Computed values

The (201) surface of Sc4P3S (Cmmm) (ending in Sc4P3S over Sc4P3S) was studied in r2SCAN, where its surface energy equals 0.77 J/m2.

Within HSE06, the (001) surface of BaPd2O3 (I41/amd) (ending in half a plane of Pd over BaO3, from the bulk band edges) is found to have an electron affinity of 1.83 eV.

Within r2SCAN+rVV10, the (001) surface plane of DyCs₂Cl₅ (Pnma, orthorhombic) (Cs termination above Cl and 2 Cl) (remark: 4f levels left out) is found to have a tensile surface stress averaged over directions of 0.1 N/m.

The (0001) surface plane of Al₉Fe₂Ba (P6/mmm, hexagonal) (6 Al termination above BaFe₂Al₃) was studied in r2SCAN, where its work function equals 4.42 eV.

The (010) surface of Ag3FeF8 (P1) (ending in F over F and Fe, from the bulk band edges) was studied in HSE06, where its ionization energy equals 7.93 eV.

Within r2SCAN, a self-trapped hole polaron in B1 strontium monoxide is found to have a trapping energy of 0.36 eV, a level above valence band of 1.32 eV and a distortion energy of 0.96 eV.

Gd_{Cu} in Cu₆BaGe₂S₈ (Pbcm, orthorhombic) (site 8e at 0.44 0.59 0.55) was studied in r2SCAN with HSE06 band edges (remark: further charges may be stable; 4f levels left out), where its transition level above valence band (+2/0) equals 1.12 eV, its transition level below conduction band (+2/0) equals 0.97 eV, its transition level above valence band (0/-2) equals 1.74 eV and its transition level below conduction band (0/-2) equals 0.35 eV.

The (100) surface of MgV2O6 (Amm2) (ending in half a plane of VO over 2 O) was studied in r2SCAN, where its surface energy equals 0.57 J/m2.

N_{O} in ordered CuGa₀.₅Al₀.₅O₂ (P3̄m1, trigonal) (site 2d at 1/3 2/3 0.09) was studied in HSE06 (remark: further charges may be stable), where its transition level above valence band (0/-1) equals 0.65 eV and its transition level below conduction band (0/-1) equals 2.24 eV.

O on N's site next to interstitial F in wurtzite GaN (P63mc) was studied in HSE06 (remark: O_N–F_i(+2) can rearrange into a lower defect; shallow levels aren't counted), where its highest stable charge equals 2 e.

The (011) surface plane of C₂₀H₂₆MnN₄O₁₂S₂ (P1̄, triclinic) (H termination above H₂O and 2 O, from the bulk band edges) was studied in HSE06, where its ionization energy equals 6.14 eV.

Within r2SCAN with HSE06 band edges, v_{O} in pseudowollastonite (monocalcium silicate) (C2/c, monoclinic) (site 8f at 0.15 0.15 0.19) (remark: further charges may be stable) is found to have a unpaired electrons (charge +2) of 0.00, a unpaired electrons (charge +1) of 1 and a unpaired electrons (charge 0) of 0.00.

Within r2SCAN+rVV10, the (001) surface plane of caesium tetrachlorogallate (Pnma, orthorhombic) (Cl termination above Cl and CsCl₂, from the bulk band edges) is found to have an electron affinity of 2.94 eV.

Within HSE06, N on O's site in Zr2ON2 (P1) (site 1a at 0.29 0.3 0.82) (remark: further charges may be stable) is found to have a transition level above valence band (0/-1) of 0.08 eV and a transition level below conduction band (0/-1) of 2.57 eV.

Hᵢ in alpha-trisilicon tetranitride (P31c, trigonal) (in the growth that favours it most) was studied in r2SCAN with HSE06 band edges, where its formation energy with Fermi level at valence band top (charge 0) equals 3.10 eV and its formation energy with Fermi level at valence band top (charge -1) equals 6.21 eV.

Within r2SCAN, the (101) surface plane of tetragonal lanthanum orthovanadate (La termination above 2 O) is found to have a surface energy of 0.93 J/m2.

The Ga_{Si}-C_{O} associate in α-quartz silicon(IV) oxide was studied in r2SCAN (remark: C_O–Ga_Si(+3) can rearrange into a lower defect; C_O–Ga_Si(+3) may not be converged; C_O–Ga_Si(+1) has rearranged away from the named sites; C_O–Ga_Si can rearrange into a lower defect; the host may rearrange around C_O–Ga_Si(+3)), where its transition level above valence band (+3/+1) equals 0.82 eV.

Within r2SCAN, the (101̄2) surface plane of Sc₄C (P3̄m1, trigonal) (a half layer of C termination above Sc) is found to have an outer atoms move out from slab middle (C) of -0.39 Å.

Within r2SCAN+U, the (010) surface of Mn3Fe4V6O24 (P-1) (ending in O (out of FeO3) over FeO2 (out of FeO3) and V) is found to have an outer atoms move out from slab middle (O) of -0.13 Å.

Within HSE06, Hᵢ in Mo₄BiCs₅O₁₆ (C2/c, monoclinic) is found to have a transition level above valence band (+1/-1) of 3.81 eV and a transition level below conduction band (+1/-1) of 1.06 eV.

A configurationally random alloy of Hf₀.₅Mn₀.₅B₂ (P6/mmm, hexagonal) was studied in r2SCAN, where its mean nearest neighbour distances (Hf–B) equals 2.46 Å and its mean nearest neighbour distances (Mn–B) equals 2.43 Å.

Within r2SCAN, a configurationally random alloy of Mg₀.₈₇₅Cu₀.₁₂₅WO₄ (P2/c, monoclinic) is found to have a mixing energy of 3.2 meV/atom, an interaction parameter of 0.176 eV per shared site, a net spin moment of 0.00 μB/atom, a density of 7.02 g/cm³ and a volume above Vegard's law of -0.4 %.

Within HSE06, N_{O} in n = 2 Ruddlesden–Popper Ti₂Sr₃O₇ (site 8g at 0 0.5 0.1) is found to have a transition level above valence band (+3/+2) of 1.08 eV and a transition level below conduction band (+3/+2) of 2.38 eV.

A random alloy of SnS0.75Te0.25 (Pnma) was studied in HSE06, where its calculated band gap with spin-orbit coupling equals 1.17 eV and its calculated least direct gap equals 1.40 eV.